Calculated properties

transition-state theory on rev-vdW-DF2//r2SCAN+rVV10 run on amorphous Al2O3 with 7.2 OH per nm², reaction MoCl5 → MoCl4* + Cl* at a full inhibitor layer of 1-octanethiol (bound by OctSH + OH* → C8H17S* + H2O; 4.5 per nm²), 1.11 nm² cell, gas at 10 Pa (remark: not checked against measurements; from a constrained structure, not a true saddle; one patch of a glass that a learned potential made; the final products' energy is unknown; the slab has a lower form; with estimated vibrations) finished: log10 of the site-normalized net reaction rate in s⁻¹ at 250 °C, with competing channels neglected = -27.3, log10 of the site-normalized net reaction rate in s⁻¹ at 400 °C, with competing channels neglected = -21.8, log10 of the site-normalized net reaction rate in s⁻¹ at 550 °C, with competing channels neglected = -18.2
transition-state theory on r2SCAN+rVV10 run on bare TiN(100), reaction [C6H18NSi2]* + Ru(EtCp)2 → EtCp* + [C6H18NSi2]Ru(EtCp) (Ru(EtCp)2 = bis(ethylcyclopentadienyl)ruthenium) at a full inhibitor layer of hexamethyldisilazane (bound by SiMe3(NHSiMe3) → Si2C6H18N* + ½ H2; 1.7 per nm²), 1.78 nm² cell, gas at 10 Pa (remark: not checked against measurements; from a constrained structure, not a true saddle; its electronic state is in doubt; the final products' energy is unknown; with estimated vibrations) finished: log10 of the site-normalized net reaction rate in s⁻¹ at 150 °C, with competing channels neglected = -64.2, log10 of the site-normalized net reaction rate in s⁻¹ at 250 °C, with competing channels neglected = -52.1, log10 of the site-normalized net reaction rate in s⁻¹ at 350 °C, with competing channels neglected = -43.8
transition-state theory on rev-vdW-DF2//r2SCAN+rVV10 run on clean Cu(111), reaction [C4H10N]* + Hf(NMe2)4 → NMe2* + [C4H10N]Hf(NMe2)3 (Hf(NMe2)4 = tetrakis(dimethylamido)hafnium) at a full inhibitor layer of butylamine (bound by BuNH2 → C4H10N* + ½ H2; 6.1 per nm²), less one molecule per cell,, 1.48 nm² cell, gas at 10 Pa (remark: not checked against measurements; a higher saddle may lie on the way; an inhibitor lifts off the surface, over an unknown barrier; from a constrained structure, not a true saddle; includes a rearrangement of the surface; the top may be a constrained point on the way into the layer; with estimated vibrations) finished: log10 of the site-normalized net reaction rate in s⁻¹ at 150 °C, with competing channels neglected = -21.6, log10 of the site-normalized net reaction rate in s⁻¹ at 250 °C, with competing channels neglected = -18.5, log10 of the site-normalized net reaction rate in s⁻¹ at 350 °C, with competing channels neglected = -16.4
transition-state theory on rev-vdW-DF2//r2SCAN+rVV10 run on clean W(110), reaction Zr(NMe2)4 → C8H23N4Zr* + H* (by C-H scission; Zr(NMe2)4 = tetrakis(dimethylamido)zirconium) at a full inhibitor layer of (dimethylamino)trimethylsilane (bound by SiMe3(NMe2) → SiC5H14N* + ½ H2; 2.0 per nm²), less one molecule per cell,, 1.48 nm² cell, gas at 10 Pa (remark: not checked against measurements; other bonds change too; with estimated vibrations) finished: log10 of the site-normalized net reaction rate in s⁻¹ at 150 °C, with competing channels neglected = 4.2, log10 of the site-normalized net reaction rate in s⁻¹ at 250 °C, with competing channels neglected = 4.1, log10 of the site-normalized net reaction rate in s⁻¹ at 350 °C, with competing channels neglected = 3.9
transition-state theory on HSE06-D3(BJ)//r2SCAN+rVV10 run on amorphous Si₃N₄ with 4.3 NH₂ and 4.3 NH per 100 Å² of surface, reaction N-H* + HfCp(NMe2)3 → N-Hf(C5H5)(NMe2)2* + HNMe2 (HfCp(NMe2)3 = (cyclopentadienyl)tris(dimethylamido)hafnium) at a full inhibitor layer of trichloro(propyl)silane (bound by Si(nPr)Cl3 + H* → SiC3H7Cl2* + HCl; 2.6 per nm²), less one molecule per cell,, 1.16 nm² cell, gas at 10 Pa (remark: not checked against measurements; its edge-sharing tetrahedra may be unusually reactive; one patch of a glass that a learned potential made; the slab has a lower form; with estimated vibrations) finished: log10 of the site-normalized net reaction rate in s⁻¹ at 150 °C, with competing channels neglected = -19.8, log10 of the site-normalized net reaction rate in s⁻¹ at 250 °C, with competing channels neglected = -17.3, log10 of the site-normalized net reaction rate in s⁻¹ at 350 °C, with competing channels neglected = -15.6
transition-state theory on optB88-vdW//r2SCAN+rVV10 run on amorphous SiO₂ with 4.1 OH per 100 Å² of surface, reaction Mo(CO)6 → Mo(CO)5* + CO at a full inhibitor layer of butanoic acid (bound by nPrCOOH + OH* → C4H7O2* + H2O; 3.4 per nm²), less one molecule per cell,, 1.45 nm² cell, gas at 10 Pa (remark: not checked against measurements; one patch of a glass that a learned potential made; the slab has a lower form; with estimated vibrations) finished: log10 of the site-normalized net reaction rate in s⁻¹ at 150 °C, with competing channels neglected = -4.9, log10 of the site-normalized net reaction rate in s⁻¹ at 250 °C, with competing channels neglected = -4.0, log10 of the site-normalized net reaction rate in s⁻¹ at 350 °C, with competing channels neglected = -3.4
transition-state theory on rev-vdW-DF2//r2SCAN+rVV10 run on amorphous HfO₂ with 6.7 OH per 100 Å² of surface, reaction C4H12NOSi* + H2O → C4H13NOSi + OH* at a full inhibitor layer of bis(dimethylamino)dimethylsilane (bound by SiMe2(NMe2)2 + H* → SiC4H12N* + C2H7N; 1.7 per nm²), 1.19 nm² cell, gas at 10 Pa (remark: r2SCAN+rVV10 missed its lab check on layers' densities and losses; one patch of a glass that a learned potential made) finished: log10 of the site-normalized net reaction rate in s⁻¹ at 150 °C, with competing channels neglected = -3.5, log10 of the site-normalized net reaction rate in s⁻¹ at 250 °C, with competing channels neglected = -1.4, log10 of the site-normalized net reaction rate in s⁻¹ at 350 °C, with competing channels neglected = -0.1, log10 of the site-normalized net reaction rate in s⁻¹ at 450 °C, with competing channels neglected = 0.5
transition-state theory on optB88-vdW//r2SCAN+rVV10 run on bare Ru(0001), reaction HfCp(NMe2)3 → Hf(C5H5)(NMe2)2* + NMe2* (HfCp(NMe2)3 = (cyclopentadienyl)tris(dimethylamido)hafnium) at a full inhibitor layer of hexafluoroacetylacetone (enol) (bound by Hhfac → C5HO2F6* + ½ H2; 2.5 per nm²), 1.57 nm² cell, gas at 10 Pa (remark: not checked against measurements; from a constrained structure, not a true saddle; the final products' energy is unknown; the inhibitors move aside, over an unknown barrier; with estimated vibrations) finished: log10 of the site-normalized net reaction rate in s⁻¹ at 150 °C, with competing channels neglected = -26.7, log10 of the site-normalized net reaction rate in s⁻¹ at 250 °C, with competing channels neglected = -23.0, log10 of the site-normalized net reaction rate in s⁻¹ at 350 °C, with competing channels neglected = -20.4
transition-state theory on rev-vdW-DF2//r2SCAN+rVV10 run on native oxide of Co metal (wurtzite CoO(0001) model, 5.7 bridging OH groups per nm²), reaction Ru(EtCp)2 → C14H17Ru* + H* (by C-H scission, and then H2O leaves to the gas, taking the surface's OH with it; Ru(EtCp)2 = bis(ethylcyclopentadienyl)ruthenium), 1.40 nm² cell, gas at 10 Pa (remark: this method missed its lab check on sticking probabilities; an approximate top, which may be no true saddle; an upper limit; other bonds change too; this method nearly closes the oxide's gap) finished: log10 of the site-normalized net reaction rate in s⁻¹ at 150 °C, with competing channels neglected = -1.8, log10 of the site-normalized net reaction rate in s⁻¹ at 250 °C, with competing channels neglected = -1.0, log10 of the site-normalized net reaction rate in s⁻¹ at 350 °C, with competing channels neglected = -0.6, log10 of the site-normalized net reaction rate in s⁻¹ at 450 °C, with competing channels neglected = -0.4
transition-state theory on r2SCAN+rVV10 run on amorphous TiO₂ with 4.1 OH per 100 Å² of surface, reaction O-H* + MoCl5 → O-MoCl4* + HCl at a full inhibitor layer of (dimethylamino)trimethylsilane (bound by SiMe3(NMe2) + H* → SiC3H9* + C2H7N; 3.4 per nm²), less one molecule per cell,, 1.46 nm² cell, gas at 10 Pa (remark: not checked against measurements; one patch of a glass that a learned potential made; with estimated vibrations) finished: log10 of the site-normalized net reaction rate in s⁻¹ at 250 °C, with competing channels neglected = -0.6, log10 of the site-normalized net reaction rate in s⁻¹ at 400 °C, with competing channels neglected = -0.9, log10 of the site-normalized net reaction rate in s⁻¹ at 550 °C, with competing channels neglected = -1.0
transition-state theory on r2SCAN+rVV10 run on bare Mo(110), reaction [C4H9S]* + Mo(NtBu)2(NMe2)2 → NMe2* + [C4H9S]Mo(NtBu)2(NMe2) (Mo(NtBu)2(NMe2)2 = bis(tert-butylimido)bis(dimethylamido)molybdenum) at a full inhibitor layer of butanethiol (bound by BuSH → C4H9S* + ½ H2; 5.9 per nm²), less one molecule per cell,, 1.54 nm² cell, gas at 10 Pa (remark: not checked against measurements; an inhibitor lifts off the surface, over an unknown barrier; from a constrained structure, not a true saddle; its electronic state is in doubt; the final products' energy is unknown; with estimated vibrations) finished: log10 of the site-normalized net reaction rate in s⁻¹ at 150 °C, with competing channels neglected = -72.0, log10 of the site-normalized net reaction rate in s⁻¹ at 250 °C, with competing channels neglected = -59.4, log10 of the site-normalized net reaction rate in s⁻¹ at 350 °C, with competing channels neglected = -50.9
transition-state theory on optB88-vdW//r2SCAN+rVV10 run on disordered RuO2 layer on Ru(0001), with 3.8 OH per nm² (a model of ruthenium's native oxide), reaction Ru(tmm)(CO)3 → C7H5O3Ru* + H* (by C-H scission; Ru(tmm)(CO)3 = tricarbonyl(trimethylenemethane)ruthenium), 1.57 nm² cell, gas at 10 Pa (remark: r2SCAN+rVV10 missed its lab check on sticking probabilities; a by-product's leaving isn't counted; includes a change of the surface's moments; its electronic state is in doubt; one patch of a glass that a learned potential made; the adsorbed molecule has a nearly broken bond; the product can fall back, so it assumes a further step that takes 1 s; with estimated vibrations) finished: log10 of the site-normalized net reaction rate in s⁻¹ at 150 °C, with competing channels neglected = -14.2, log10 of the site-normalized net reaction rate in s⁻¹ at 250 °C, with competing channels neglected = -14.2, log10 of the site-normalized net reaction rate in s⁻¹ at 350 °C, with competing channels neglected = -14.2, log10 of the site-normalized net reaction rate in s⁻¹ at 450 °C, with competing channels neglected = -14.2